Calculated properties

rev-vdW-DF2 gives AlH(CH3)2* + RhF6* → AlH(CH3)2F* + RhF5* on RhAl(110) (Al/Rh termination) (remark: this method missed its lab check; a bond is so stretched that an adsorbate may be little more than its pieces; only an estimate, as no saddle converged) a barrier height from the separately adsorbed reactants of 0.11 eV. DD-PBE0 gives amorphous indium gallium oxide (In:Ga = 1:2 in atomic ratio) with interstitial oxygen (at a site where it rests at charge 0 as a peroxide ion, with O bonded to Ga at 1.95 Å, In at 2.31 Å, In at 2.54 Å, and O bonded to In at 2.19 Å, In at 2.22 Å, In at 2.49 Å, Fermi level at the conduction band minimum, against ½O2) (remark: a learned potential made the glass; not checked against measurements, and a related check on crystals missed; a single hole may be bound too weakly; one site in one model) an E_form, charge state -1 of -0.84 eV. HSE06-D3//r2SCAN+rVV10 predicts that acetic acid adsorbed on bare bixbyite Y2O3(111) (intact molecule, surface coverage 0.52 nm^-2) (remark: at best metastable, as a reacted form is lower in r2SCAN+rVV10) has an adsorption energy, negative when adsorption is favourable of -1.64 eV. r2SCAN ΔSCF gives interstitial Ni (Ni(i)) in alpha-alumina [R-3c, rhombohedral] (charge 0, atom: Al with 5 O at 1.77 to 2.05 Å and 1 Ni at 2.15 Å, 2.2 Å from the defect) (remark: such values missed their lab check, which had only other elements) an Al 2p core-level binding energy shift from the defect-free crystal of -0.58 eV, an Al 2p initial-state CLS vs. defect-free bulk of -0.21 eV and a screening contribution to the Al 2p binding-energy shift with respect to the pristine crystal of -0.37 eV. ωB97M-V//ωB97X-D3(BJ) predicts that gaseous GaBr2I (name: dibromoiodogallium) (remark: not checked against measurements; probably a little low, as the bonds to iodine come out too short) has an E(neutral) − E(anion) with both at the neutral equilibrium geometry of 0.79 eV and a vertical detachment energy (VDE) of the anion of 3.15 eV. r2SCAN+rVV10 predicts that one In atom on a free-standing h-BN sheet, one layer thick, with a 21.8° grain boundary built from 5-7 dislocation cores with N-N bonds (adsorbed from above, 96-atom sheet supercell) (remark: the cell has a second, opposite boundary) has an E_HOMO vs. vacuum level on the side with the atom of -5.10 eV and a lowest unoccupied molecular orbital (LUMO) energy with respect to the vacuum on the atom's side of the sheet of -3.30 eV. PBEsol gives a single Cu adatom on one layer of pseudomorphic Co on Ru(0001) (remark: the added element's arrangement is assumed) a nearest-neighbor Co distance at the saddle point of the minimum-barrier hop of 2.29 angstrom, a height above the topmost atom of the clean surface at the saddle point of the lowest-barrier hop of 1.73 angstrom, a Bader charge at the saddle point of the lowest-barrier hop of -0.07 e and a Hirshfeld spin moment (absolute value) of the diffusing adatom at the top of the lowest hopping barrier of 0.06 Bohr magnetons. ωB97M-V without VV10//ωB97X-D3(BJ) gives gaseous CH3I (name: iodomethane) (remark: not checked against measurements) a static electronic polarizability (αxx + αyy + αzz)/3 of 7.34 Å^3. scalar-relativistic r2SCAN predicts that an isolated system of one neutral helium atom and one neutral nickel atom (lowest-lying state found, classical elastic scattering, repulsive part of the interaction, Ni initially at rest, vs. He lab kinetic energy) (remark: not checked against measurements) has an elastic stopping cross section at 107 eV of 14.2 eV Å², an elastic stopping cross section at 320 eV of 20.9 eV Å², an elastic stopping cross section at 1068 eV of 28.3 eV Å² and an elastic stopping cross section at 3205 eV of 30.3 eV Å². r2SCAN+rVV10 gives NbCl5 adsorbed on bare W(110) (coverage 0.88 per nm², intact) (remark: at best metastable, as a reacted form is lower in r2SCAN+rVV10) an energy cost of deforming the surface to its adsorbed geometry of 0.42 eV, an adsorbate distortion energy of 3.14 eV, an adsorbate-slab interaction energy, excluding deformation energies of -8.45 eV, a nonlocal dispersion contribution to the adsorption energy of -0.91 eV, a change in zero-point vibrational energy on adsorption of 0.00 eV and a highest adsorbate harmonic frequency of 338 cm^-1. B3LYP-D4/C-PCM predicts that the Hf-O bond-breaking reaction in wet etching of Hf silicate by aqueous H3PO4 (cluster model Hf(OH)3-OSi(OH)3) (3 extra explicit H2O, [etchant] = 1 M, incoming ligand coordinates to the metal first) (remark: this method missed its lab check; the metal has fewer neighbors than in many solids, so may react far more easily than its film; the metal may hold too few waters; ωB97M-V's barriers on metals are below measured ones; forms with a further bridge, which can be much lower, were left out) has a free-energy increase ΔG at 25 °C between the two states identified by ωB97M-V as setting the barrier of 45.6 kJ mol⁻¹. ωB97M-V//ωB97X-D3(BJ) predicts that the gas-phase dissociative ionization e⁻ + Ta(OH)2 → Ta(OH) + OH⁺ + 2 e⁻ (remark: not checked against measurements; a ground state's spin is unsure) has a reaction threshold energy from thermochemistry at 0 K of 18.84 eV.